Calculated properties

Crystal & Space group & System & Method & Remark & Result \\
\hline
B2 TiPd & - & - & r2SCAN & - & density of states within about 0.2 eV of the Fermi energy 1.458 states/eV per atom; avg. Fermi velocity v$_F$ 3.690 10⁵ m/s \\
FeNiCdZn & #25 & (001) in-plane biaxial strain of +2.4%, no out-of-plane cell relaxation & revPBE & - & density of states within about 0.2 eV of the Fermi energy 0.683 states/eV per atom; avg. Fermi velocity v$_F$ 3.123 10⁵ m/s; spin polarization around the Fermi energy -53.96 %; max. atomic spin moment m$_s$ 2.821 μ_B \\
Zr$_2$Al & #140 & - & PBEsol & - & density of states within about 0.2 eV of the Fermi energy 1.092 states/eV per atom \\
NbS$_2$ & #166 & - & GFN1-xTB (tight binding) & - & density of states within about 0.2 eV of the Fermi energy 1.081 states/eV per atom; avg. Fermi velocity v$_F$ 1.959 10⁵ m/s \\
C49 ZrSi$_2$ & - & +3.6% (001) biaxial strain & r2SCAN+rVV10 & - & density of states within about 0.2 eV of the Fermi energy 0.266 states/eV per atom \\
HfTi$_3$Si$_4$ & #47 & - & PBEsol & - & density of states within about 0.2 eV of the Fermi energy 0.524 states/eV per atom \\
LiZn$_4$PBi$_2$ & #123 & at 4.5 GPa & PBEsol & doubtful & density of states within about 0.2 eV of the Fermi energy 0.144 states/eV per atom \\
HfZn2Ga & P4/mmm & - & r2SCAN & - & density of states within about 0.2 eV of the Fermi energy 0.260 states/eV per atom; avg. Fermi velocity v$_F$ 7.780 10⁵ m/s; arithmetic mean of the Voigt and Reuss shear moduli 76.01 GPa; Young's modulus (Voigt–Reuss–Hill average) 187.5 GPa; C11 207.7 GPa; C12 83.19 GPa \\
TiTaCAl & #160 & uniaxial strain ε = +3% along [11-20] & PBE & - & density of states within about 0.2 eV of the Fermi energy 0.366 states/eV per atom; avg. Fermi velocity v$_F$ 3.372 10⁵ m/s; strain energy 10.30 meV per atom; uniaxial stress (tension positive) 7.239 GPa \\
Cu$_4$In$_3$Sn & #25 & uniaxial strain ε = -2% along [100] & PBE & - & density of states within about 0.2 eV of the Fermi energy 0.322 states/eV per atom; strain energy 1.345 meV per atom; uniaxial stress (tension positive) -1.033 GPa \\
InBAs$_2$ & #115 & +1.5% (001) biaxial strain & PBEsol+D3(BJ) & - & density of states within about 0.2 eV of the Fermi energy 0.038 states/eV per atom; strain energy 3.366 meV per atom; avg. in-plane stress (+ = tension) 1.959 GPa \\
NbSiAs & #129 & - & r2SCAN & - & density of states within about 0.2 eV of the Fermi energy 0.183 states/eV per atom \\
TaW & #65 & [100] axis strained by +3%, remaining dimensions unchanged & RPBE & - & density of states within about 0.2 eV of the Fermi energy 0.802 states/eV per atom; avg. Fermi velocity v$_F$ 5.874 10⁵ m/s; strain energy 15.54 meV per atom; uniaxial stress (tension positive) 9.379 GPa \\
Ge & - & 2D form & r2SCAN & doubtful & density of states within about 0.2 eV of the Fermi energy 0.105 states/eV per atom \\
rutile-type RuO$_2$ & - & (001) in-plane biaxial strain of +2.4%, no out-of-plane cell relaxation & PBE & - & density of states within about 0.2 eV of the Fermi energy 0.646 states/eV per atom \\
CuInO$_2$ & #160 & at 1.5 GPa & PBEsol & - & density of states within about 0.2 eV of the Fermi energy 0.376 states/eV per atom; avg. Fermi velocity v$_F$ 1.911 10⁵ m/s \\
NbMoSe$_2$Te$_2$ & #10 & - & PBE & - & density of states within about 0.2 eV of the Fermi energy 0.475 states/eV per atom \\
Pd$_3$Cu$_3$Sn$_2$ & #166 & at 4 GPa & PBE & - & density of states within about 0.2 eV of the Fermi energy 0.309 states/eV per atom \\
AgCuAu & #107 & at 16 GPa & PBEsol & - & density of states within about 0.2 eV of the Fermi energy 0.280 states/eV per atom; avg. Fermi velocity v$_F$ 10.71 10⁵ m/s \\
HfN & #194 & NiAs-type input structure & PBE & - & density of states within about 0.2 eV of the Fermi energy 0.372 states/eV per atom; avg. Fermi velocity v$_F$ 4.978 10⁵ m/s; relative total energy (P63/mmc phase taken as zero) 326.5 meV per atom \\
Ga4N2PAs & Imm2 & - & PBE+D3(BJ) & doubtful & density of states within about 0.2 eV of the Fermi energy 0.123 states/eV per atom \\
TiWN$_2$ & #166 & - & PBEsol & - & density of states within about 0.2 eV of the Fermi energy 0.507 states/eV per atom; avg. Fermi velocity v$_F$ 6.409 10⁵ m/s \\
TaTi$_2$NiSi$_4$ & #6 & - & revPBE & doubtful: the average over energy may be far from the value at the Fermi level itself, and can even change the other way & density of states within about 0.2 eV of the Fermi energy 0.508 states/eV per atom \\
NbZr$_2$O$_6$ & #139 & - & revPBE & - & density of states within about 0.2 eV of the Fermi energy 0.514 states/eV per atom \\
WC & Fm-3m & - & PBE & - & density of states within about 0.2 eV of the Fermi energy 0.526 states/eV per atom \\
Ti$_4$CN$_2$ & #139 & - & LDA & - & density of states within about 0.2 eV of the Fermi energy 0.592 states/eV per atom \\
BaTl$_2$ & #194 & +1.5% (0001) biaxial strain & LDA & doubtful & density of states within about 0.2 eV of the Fermi energy 0.160 states/eV per atom \\
Ti$_2$CrCN$_2$ & #164 & -2.25% (11-20) biaxial strain & PBEsol & - & density of states within about 0.2 eV of the Fermi energy 0.305 states/eV per atom; spin polarization around the Fermi energy -17.74 %; max. atomic spin moment m$_s$ 2.142 μ_B; strain energy 18.14 meV per atom; avg. in-plane stress (+ = tension) -14.51 GPa \\
TiMo & #65 & +0.5% (001) biaxial strain & PBEsol & - & density of states within about 0.2 eV of the Fermi energy 1.187 states/eV per atom; avg. Fermi velocity v$_F$ 4.456 10⁵ m/s \\
CuAlAsI & #160 & - & PBE+D3 & - & density of states within about 0.2 eV of the Fermi energy 0.382 states/eV per atom; avg. Fermi velocity v$_F$ 6.513 10⁵ m/s \\
Zn$_4$CI$_4$ & #139 & - & PBE & - & density of states within about 0.2 eV of the Fermi energy 0.288 states/eV per atom \\
Sc$_2$Al & #194 & - & AM05 & - & density of states within about 0.2 eV of the Fermi energy 1.222 states/eV per atom \\